DFT results

Formula & Space group & Theory & Result \\
\hline
CsGeORbS$_2$ & C2/m & r2SCAN+rVV10 & field gradient Vzz (Cs) 8.16 ×10²¹ V/m²; field gradient's asymmetry (Cs) 0.84; quadrupole coupling size (Cs) 0.677 MHz; highest NQR line (Cs) 0.134 MHz; field gradient Vzz (Rb) 3.81 ×10²¹ V/m²; field gradient's asymmetry (Rb) 0.27 \\
FrReO4 & I41/a & DFT-r2SCAN & field gradient Vzz (O) 2.58 ×10²¹ V/m²; field gradient's asymmetry (O) 0.06; quadrupole coupling size (O) 1.59 MHz; highest NQR line (O) 0.478 MHz \\
Y8CuGa2 & C2/m & DFT-r2SCAN & field gradient Vzz (Cu) 0.77 ×10²¹ V/m²; field gradient's asymmetry (Cu) 0.69; quadrupole coupling size (Cu) 4.11 MHz; highest NQR line (Cu) 2.21 MHz; field gradient Vzz (Ga) 3.13 ×10²¹ V/m²; field gradient's asymmetry (Ga) 0.33 \\
Co$_2$Sc$_5$Zn & I4/mcm & DFT-r2SCAN & field gradient Vzz (Co) -4.06 ×10²¹ V/m²; field gradient's asymmetry (Co) 0.26; quadrupole coupling size (Co) 41.2 MHz; highest NQR line (Co) 8.78 MHz; field gradient Vzz (Zn) 1.43 ×10²¹ V/m²; field gradient's asymmetry (Zn) 0.34 \\
Be$_2$Hf & P6/mmm & DFT-r2SCAN & field gradient Vzz (Hf) -25.6 ×10²¹ V/m²; field gradient's asymmetry (Hf) 0.00; quadrupole coupling size (Hf) 2082 MHz; highest NQR line (Hf) 446 MHz; field gradient Vzz (Be) 0.43 ×10²¹ V/m²; field gradient's asymmetry (Be) 0.00 \\
Cl$_8$H$_2$PRb & P$\bar{1}$ & r2SCAN+rVV10 & field gradient Vzz (Rb) 1.92 ×10²¹ V/m²; field gradient's asymmetry (Rb) 0.34; quadrupole coupling size (Rb) 6.21 MHz; highest NQR line (Rb) 3.16 MHz; field gradient Vzz (P) -1.01 ×10²¹ V/m²; field gradient's asymmetry (P) 0.99 \\
EuFr$_2$H$_4$ & I4/mmm & r2SCAN+rVV10 & field gradient Vzz (Fr) -3.46 ×10²¹ V/m²; field gradient's asymmetry (Fr) 0.00; field gradient Vzz (Eu) -1.49 ×10²¹ V/m²; field gradient's asymmetry (Eu) 0.00; quadrupole coupling size (Eu) 32.5 MHz; highest NQR line (Eu) 9.74 MHz \\
AgIn$_2$Pt$_9$ & P4/mmm & DFT-r2SCAN & field gradient Vzz (Ag) 0.36 ×10²¹ V/m²; field gradient's asymmetry (Ag) 0.00; field gradient Vzz (In) -0.72 ×10²¹ V/m²; field gradient's asymmetry (In) 0.00; quadrupole coupling size (In) 13.4 MHz; highest NQR line (In) 2.23 MHz \\
BiBrCdO$_2$ & P2$_1$/m & r2SCAN+rVV10 & field gradient Vzz (Br) 14.4 ×10²¹ V/m²; field gradient's asymmetry (Br) 0.10; quadrupole coupling size (Br) 107 MHz; highest NQR line (Br) 53.8 MHz \\
C$_2$STi$_3$ & P6$_3$/mmc & DFT-r2SCAN & field gradient Vzz (C) 0.57 ×10²¹ V/m²; field gradient's asymmetry (C) 0.00; field gradient Vzz (S) 2.64 ×10²¹ V/m²; field gradient's asymmetry (S) 0.00; quadrupole coupling size (S) 4.43 MHz; highest NQR line (S) 2.22 MHz \\
GaGe$_6$La$_2$ & C2/m & DFT-r2SCAN & field gradient Vzz (La) -4.30 ×10²¹ V/m²; field gradient's asymmetry (La) 0.95; quadrupole coupling size (La) 21.4 MHz; highest NQR line (La) 4.15 MHz; field gradient Vzz (Ga) -3.97 ×10²¹ V/m²; field gradient's asymmetry (Ga) 0.31 \\
KNaHgSe2 & P2/c & r2SCAN+rVV10 & field gradient Vzz (K) 1.50 ×10²¹ V/m²; field gradient's asymmetry (K) 0.77; quadrupole coupling size (K) 2.18 MHz; highest NQR line (K) 1.19 MHz; field gradient Vzz (Na) 0.86 ×10²¹ V/m²; field gradient's asymmetry (Na) 0.18 \\
Ba$_3$CaO$_4$ & Amm2 & DFT-r2SCAN & field gradient Vzz (Ca) -2.20 ×10²¹ V/m²; field gradient's asymmetry (Ca) 0.31; quadrupole coupling size (Ca) 2.17 MHz; highest NQR line (Ca) 0.460 MHz \\
LaSe$_3$ & Cmcm & r2SCAN+rVV10 & field gradient Vzz (La) 5.06 ×10²¹ V/m²; field gradient's asymmetry (La) 0.00; quadrupole coupling size (La) 25.2 MHz; highest NQR line (La) 5.40 MHz \\
Br$_4$OReTl & C2/m & r2SCAN+rVV10 & field gradient Vzz (O) 1.64 ×10²¹ V/m²; field gradient's asymmetry (O) 0.07; quadrupole coupling size (O) 1.01 MHz; highest NQR line (O) 0.304 MHz \\
Ba2SrPt2 & C2/m & DFT-r2SCAN & field gradient Vzz (Ba) -6.29 ×10²¹ V/m²; field gradient's asymmetry (Ba) 0.68; quadrupole coupling size (Ba) 35.9 MHz; highest NQR line (Ba) 19.3 MHz; field gradient Vzz (Sr) 10.5 ×10²¹ V/m²; field gradient's asymmetry (Sr) 0.01 \\
Pd$_{13}$Sb$_2$ & P$\bar{1}$ & DFT-r2SCAN & field gradient Vzz (Sb) 2.63 ×10²¹ V/m²; field gradient's asymmetry (Sb) 0.12; quadrupole coupling size (Sb) 34.5 MHz; highest NQR line (Sb) 10.3 MHz \\
Sb$_5$U$_3$V & P6$_3$/mcm & DFT-r2SCAN & field gradient Vzz (V) -0.88 ×10²¹ V/m²; field gradient's asymmetry (V) 0.00; quadrupole coupling size (V) 1.10 MHz; highest NQR line (V) 0.236 MHz \\
CaF$_6$Rh & C2/m & DFT-r2SCAN & field gradient Vzz (Ca) -1.55 ×10²¹ V/m²; field gradient's asymmetry (Ca) 0.14; quadrupole coupling size (Ca) 1.52 MHz; highest NQR line (Ca) 0.326 MHz; field gradient Vzz (Rh) -26.6 ×10²¹ V/m²; field gradient's asymmetry (Rh) 0.01 \\
CsK$_2$MoS$_4$ & Fmm2 & r2SCAN+rVV10 & field gradient Vzz (Cs) 12.7 ×10²¹ V/m²; field gradient's asymmetry (Cs) 0.66; quadrupole coupling size (Cs) 1.06 MHz; highest NQR line (Cs) 0.216 MHz; field gradient Vzz (K) -3.01 ×10²¹ V/m²; field gradient's asymmetry (K) 0.04 \\
Mg5Bi & R32 & DFT-r2SCAN & field gradient Vzz (Bi) -7.16 ×10²¹ V/m²; field gradient's asymmetry (Bi) 0.00; quadrupole coupling size (Bi) 73.0 MHz; highest NQR line (Bi) 12.2 MHz \\
CsIn$_5$S$_8$ & C2/m & DFT-r2SCAN & field gradient Vzz (Cs) -6.87 ×10²¹ V/m²; field gradient's asymmetry (Cs) 0.86; quadrupole coupling size (Cs) 0.570 MHz; highest NQR line (Cs) 0.112 MHz \\
Y3ZnAl3Si2 & P-62m & DFT-r2SCAN & field gradient Vzz (Al) 0.55 ×10²¹ V/m²; field gradient's asymmetry (Al) 0.03; quadrupole coupling size (Al) 1.95 MHz; highest NQR line (Al) 0.584 MHz; field gradient Vzz (Si) -3.19 ×10²¹ V/m²; field gradient's asymmetry (Si) 0.00 \\
Co$_8$Ge & I4/mmm & DFT-r2SCAN & field gradient Vzz (Ge) -0.31 ×10²¹ V/m²; field gradient's asymmetry (Ge) 0.00; quadrupole coupling size (Ge) 1.49 MHz; highest NQR line (Ge) 0.248 MHz \\
Ag$_2$Ba$_3$Sn$_7$ & Cmmm & DFT-r2SCAN & field gradient Vzz (Ag) 1.32 ×10²¹ V/m²; field gradient's asymmetry (Ag) 0.97 \\
ZrTeS & P63mc & r2SCAN+rVV10 & field gradient Vzz (Zr) -0.56 ×10²¹ V/m²; field gradient's asymmetry (Zr) 0.01; quadrupole coupling size (Zr) 2.40 MHz; highest NQR line (Zr) 0.721 MHz; field gradient Vzz (Te) -9.45 ×10²¹ V/m²; field gradient's asymmetry (Te) 0.00 \\
kuznetsovite (AsClHg$_3$O$_4$) & - & DFT-r2SCAN & field gradient Vzz (As) -5.06 ×10²¹ V/m²; field gradient's asymmetry (As) 0.00; quadrupole coupling size (As) 38.1 MHz; highest NQR line (As) 19.0 MHz; field gradient Vzz (Cl) -2.22 ×10²¹ V/m²; field gradient's asymmetry (Cl) 0.00 \\
CaO$_9$Sr$_2$Ti$_3$ & P4/mmm & DFT-r2SCAN & field gradient Vzz (Sr) 0.197 ×10²¹ V/m²; field gradient's asymmetry (Sr) 0.00; quadrupole coupling size (Sr) 1.45 MHz; highest NQR line (Sr) 0.242 MHz; field gradient Vzz (Ca) -0.147 ×10²¹ V/m²; field gradient's asymmetry (Ca) 0.00 \\
Cs3AuCl2 & Immm & r2SCAN+rVV10 & field gradient Vzz (Cl) 0.15 ×10²¹ V/m²; field gradient's asymmetry (Cl) 0.57; quadrupole coupling size (Cl) 0.297 MHz; highest NQR line (Cl) 0.156 MHz \\
AsPtSe & P2$_1$3 & DFT-r2SCAN & field gradient Vzz (As) 17.4 ×10²¹ V/m²; field gradient's asymmetry (As) 0.00; quadrupole coupling size (As) 131 MHz; highest NQR line (As) 65.6 MHz; field gradient Vzz (Se) 7.03 ×10²¹ V/m²; field gradient's asymmetry (Se) 0.00 \\
InNbS2 & P-6m2 & DFT-r2SCAN & field gradient Vzz (In) 3.61 ×10²¹ V/m²; field gradient's asymmetry (In) 0.00; quadrupole coupling size (In) 67.3 MHz; highest NQR line (In) 11.2 MHz; field gradient Vzz (Nb) -4.89 ×10²¹ V/m²; field gradient's asymmetry (Nb) 0.00 \\
Ru2Si & I4/mmm & DFT-r2SCAN & field gradient Vzz (Ru) 3.32 ×10²¹ V/m²; field gradient's asymmetry (Ru) 0.00; quadrupole coupling size (Ru) 36.9 MHz; highest NQR line (Ru) 11.1 MHz; field gradient Vzz (Si) -1.46 ×10²¹ V/m²; field gradient's asymmetry (Si) 0.00 \\